According to r2SCAN, Ag at the Rh(111)/TiN(111) coincidence interface with Ti-terminated TiN (one solute atom per 1.00 nm², with TiN strained -0.4% and -0.4% to fit a 16:13 surface-cell match at 13.9° rotation) (remark: not checked against measurements; an idealized interface, with no sites tried inside the TiN) has an energy change on moving the solute from a substitutional site in bulk Rh to the most stable segregation site of -0.35 eV.
According to transition-state theory on HSE06-D3(BJ)//r2SCAN+rVV10 with a ωB97M-V cluster correction, the etch step (*Ge)GeH2(OH) + HCl(g) → *GeH + GeH2Cl(OH)(g) (HCl breaking the last Ge-Ge back bond) on (111)-oriented germanium in which every top surface atom carries one H atom (1.25 nm² surface cell) (remark: r2SCAN+rVV10 missed its lab check on barriers) has a decadic logarithm of the barrier-crossing frequency per vacant site in s⁻¹ from the gas at 1 Torr and 25 °C of -21.4, a decadic logarithm of the barrier-crossing frequency per vacant site in s⁻¹ from the gas at 1 Torr and 250 °C of -11.1, a decadic logarithm of the barrier-crossing frequency per vacant site in s⁻¹ from the gas at 1 Torr and 600 °C of -5.5, a log₁₀ of the surface reaction rate constant k (s⁻¹) from the adsorbed state at 25 °C of -17.6, a log₁₀ of the surface reaction rate constant k (s⁻¹) from the adsorbed state at 250 °C of -4.9 and a log₁₀ of the surface reaction rate constant k (s⁻¹) from the adsorbed state at 600 °C of 1.9.